| formula | symmetry | case | method | remark | result |
|---|---|---|---|---|---|
| orthorhombic Sr2Zn4In3Ge | C222, No. 21 | point defect Ga_Zn (site 2 of 3), sublattice concentration 1/12 | PBEsol | - | density of electronic states g(E) within roughly 0.4 eV on either side of the Fermi level 0.336 states/eV per atom |
| rhombohedral VMoMnFeAl | R3m, No. 160 | neutral point defect Vac_Mn, simulation box of 35 atoms | r2SCAN | - | density of electronic states g(E) within roughly 0.4 eV on either side of the Fermi level 0.624 states/eV per atom |
| cubic Ti3Te(111) surface | Pm-3m, No. 221 | 11.8 Å thick | r2SCAN+SOC | - | density of electronic states g(E) within roughly 0.2 eV on either side of the Fermi level 1.017 states/eV per atom |
| orthorhombic SrCaMgPAs | Cmc21, No. 36 | point defect N_P, sublattice concentration 1/6 | AM05 | - | calculated widest DOS gap near the Fermi level E_F 1.136 eV; calculated occupied-unoccupied gap 1.136 eV |
| tetragonal Ti3Rh2Pd(110) surface | P4/mmm, No. 123 | 6.1 Å thick | HSE06 | doubtful: it includes the strain energy of another functional's geometry | specific surface energy 1.82 J/m^2 |
| cubic FePd7 | Fm-3m, No. 225 | neutral point defect Fe_Pd (next to 12 Pd), simulation box of 32 atoms | PBEsol | - | density of electronic states g(E) within roughly 0.4 eV on either side of the Fermi level 1.136 states/eV per atom; spin polarization around the Fermi energy -28.28 %; total magnetic moment per cell 25.27 μB; largest single-site spin moment (m_max) 3.397 μB |
| orthorhombic Rb3NbS2Te2 | Fmm2, No. 42 | - | r2SCAN | doubtful | hole effective mass (harmonic mean over directions) 1.056 m_e |
| cubic PtZnIn | F-43m, No. 216 | - | r2SCAN | - | E_form -0.48 eV atom⁻¹ |
| LiIO3 | P3 | neutral I vacancy, 30-atom cell, from the pure elements | PBEsol | - | E_form 6.65 eV |
| orthorhombic ordered Sc0.5In0.5N | Pmmm, No. 47 | neutral point defect V_N (next to 6 In), simulation box of 24 atoms | r2SCAN | - | avg. 1NN radial relaxation around the defect (+ outward, − inward) 0.010 Å; maximum atomic displacement in the host lattice 0.035 Å |
| gurimite (barium orthovanadate) | - | point defect Ca_Ba (6-fold site), 8.33% Ca-doped | HSE06 | - | a-axis length 5.797 Å; c 21.04 Å; ⟨d⟩ from the doped site to its 6 NNs 2.520 Å; atomic volume change ΔΩ/Ω_0 -1.332 % |
| Sc2TiSnN | P4/mmm | - | r2SCAN | - | a-axis length 4.496 Å; c 4.115 Å |
| AlAsSiS | P3m1 | - | rVV10 | - | wavenumber of the lowest-lying optical phonon at the Brillouin zone centre (negative if imaginary) 82.45 cm⁻¹ |
| sinoite (disilicon dinitride oxide) | - | point defect Mn_Si, sublattice concentration 1/16 | r2SCAN+rVV10 | - | total magnetic moment per cell 3 μB; largest single-site spin moment (m_max) 2.458 μB |
| cubic W4AlSe8(001) surface | F-43m, No. 216 | 15.2 Å thick | r2SCAN | - | specific surface energy 0.34 J/m^2 |
| monoclinic Ba3Pd2Cu2(010) surface | C2/m, No. 12 | 10.9 Å thick | PET-OMat-S (machine-learned potential) | - | specific surface energy 0.55 J/m^2 |
| LaNi6Si4 | P-6m2 | In substituting for Si (9-fold site), 1 in 12 | MACE-MPA-0 (machine-learned potential) | - | substitution energy E_sub 2.06 eV |
| MgLaYAg | P4mm | (110) surface, 10.6 Å film | PBEsol | - | work function φ 3.44 eV |
| hexagonal Cr4GeC2As | P-6m2, No. 187 | - | r2SCAN | - | density of electronic states g(E) within roughly 0.4 eV on either side of the Fermi level 0.637 states/eV per atom; spin polarization around the Fermi energy 30.94 %; largest single-site spin moment (m_max) 2.282 μB |
| tetragonal MgYGe | I4/mmm, No. 139 | - | AM05 | - | atomic volume 21.9 Å³ per atom |
| monoclinic Cu2CdSiS3Se(010) surface | Cm, No. 8 | 7.7 Å thick | HISS | - | calculated band-gap energy 3.13 eV |
| trigonal Sr2AuIn6 | P-3, No. 147 | neutral point defect V_Sr, simulation box of 27 atoms | r2SCAN+SOC | - | density of electronic states g(E) within roughly 0.4 eV on either side of the Fermi level 0.457 states/eV per atom |
| orthorhombic ordered Cd0.5Zn0.5Te(110) surface | Pmc21, No. 26 | 7.7 Å thick | HSE06 | - | ⟨d_NN⟩ 2.644 Å; film thickness (nucleus to nucleus) 5.667 Å; shortest interatomic distance 2.546 Å |
| orthorhombic barium orthogermanate | Ama2, No. 40 | - | HSE06 | - | E_form -2.55 eV atom⁻¹ |